DFT results

| compound | symmetry | method | remark | result |
|---|---|---|---|---|
| orthorhombic Ba4AlSbO8 | Cmmm | r2SCAN meta-GGA | - | Pugh's ductility index (B/G) 2.03; speed of sound (longitudinal) 5.20 km/s; vt 2.83 km/s; Debye sound velocity vD 3.16 km/s; θD 379 K; minimum phonon thermal conductivity 0.98 W/mK |
| orthorhombic V2RuB2 | Cmmm | r2SCAN meta-GGA | - | V 3d electron count per atom (filled states) 3.9; occupied V 3d band center relative to the Fermi level -2.85 eV; Ru 4d electron count per atom (filled states) 7.2; occupied Ru 4d band center relative to the Fermi level -3.32 eV; B 2p electron count per atom (filled states) 2.6; occupied B 2p band center relative to the Fermi level -5.07 eV |
| tetragonal MnNi4Zn5 | P4/mmm | r2SCAN meta-GGA | - | worst-axis resistivity scaling figure of merit ρ0 × λ 13.7 ×10⁻¹⁶ Ω m² |
| monoclinic HgHfGeO5 | C2/c | r2SCAN meta-GGA | - | Hg 5d electron count per atom (filled states) 9.9; centre of gravity of the occupied Hg 5d states with respect to the top of the valence band -4.75 eV; Hf 5d electron count per atom (filled states) 1.7; centre of gravity of the occupied Hf 5d states with respect to the top of the valence band -3.23 eV; Ge 4s electron count per atom (filled states) 0.5; centre of gravity of the occupied Ge 4s states with respect to the top of the valence band -6.98 eV |
| hexagonal Ba2Sr3Al5Sn | P-6m2 | r2SCAN meta-GGA | - | Ba-5d N(EF) per eV per Ba atom 0.14; Sr-4d N(EF) per eV per Sr atom 0.23; Al-3p N(EF) per eV per Al atom 0.24; Sn-5s N(EF) per eV per Sn atom 0.005; Sn-5p N(EF) per eV per Sn atom 0.22 |
| monoclinic GdCrVO6 | Cc | r2SCAN+U | - | Gd 5d electron count per atom (filled states) 1.0; centre of gravity of the occupied Gd 5d states with respect to the top of the valence band -3.75 eV; Gd 4f electron count per atom (filled states) 7.1; centre of gravity of the occupied Gd 4f states with respect to the top of the valence band -3.23 eV; Cr 3d electron count per atom (filled states) 3.9; centre of gravity of the occupied Cr 3d states with respect to the top of the valence band -3.18 eV |
| monoclinic Co5Ni | C2/m | r2SCAN meta-GGA | - | spontaneous magnetization 1.80 T; spin polarisation P(EF) -69 % |
| C12H8Ca2O6 | P21/c | r2SCAN+rVV10 | - | modulus of elasticity in shear 16.3 GPa; E-modulus 42.7 GPa; Poisson's ratio (μ) 0.31; calculated density 1.97 g/cm3; hydrostatic bulk modulus 30.5 GPa; A^U 3.0 |
| tetragonal CaAg2SbS4 | I-4m2 | r2SCAN meta-GGA | - | EFG tensor eigenvalue Vzz for Ca 2.12 ×10²¹ V/m²; Ca quadrupolar asymmetry parameter ηQ 0.00; abs(CQ) for Ca 2.09 MHz; highest pure quadrupole resonance frequency of calcium 0.448 MHz; EFG tensor eigenvalue Vzz for Sb -4.88 ×10²¹ V/m²; Sb quadrupolar asymmetry parameter ηQ 0.00 |
| monoclinic Ce5CmN6 | C2/m | r2SCAN meta-GGA | - | worst-axis resistivity scaling figure of merit ρ0 × λ 20.0 ×10⁻¹⁶ Ω m²; spin polarization of the current 55 % |
| cubic Nd2Pd2O7 | Fd-3m | HSE06 hybrid DFT | 4f levels left out | calculated bandgap energy 2.21 eV |
| Nb2CuGa3 | P63/mmc | r2SCAN meta-GGA | - | unscreened Drude plasma frequency ħω_p 2.51 eV; smallest principal Drude plasma energy ħω_p 2.13 eV; first (lowest) plasmon energy 17.84 eV; solar absorptance αs (opaque) 46 %; luminous transmittance T_lum for a 10 nm thin film 18 %; energy width ΔE of the hyperbolic window 0.00 eV |
| orthorhombic La2Co2In | Immm | r2SCAN meta-GGA | - | Bader partial charge averaged over La sites 1.19 e; Bader partial charge averaged over Co sites -0.83 e; Bader partial charge averaged over In sites -0.73 e |
| La4Ir3 | I-43d | r2SCAN meta-GGA | - | La 5d electron count per atom (filled states) 2.1; occupied La 5d band center relative to the Fermi level -2.48 eV; La 4f electron count per atom (filled states) 0.2; occupied La 4f band center relative to the Fermi level -1.98 eV; Ir 5d electron count per atom (filled states) 8.1; occupied Ir 5d band center relative to the Fermi level -2.22 eV |
| hexagonal DyAuSn | P63mc | r2SCAN meta-GGA | - | worst-axis resistivity scaling figure of merit ρ0 × λ 176 ×10⁻¹⁶ Ω m² |
| tetragonal La2ScIr4Ge3 | P-4m2 | r2SCAN meta-GGA | - | Bader partial charge averaged over La sites 1.60 e; Bader partial charge averaged over Sc sites 1.52 e; Bader partial charge averaged over Ir sites -1.24 e; Bader partial charge averaged over Ge sites 0.08 e |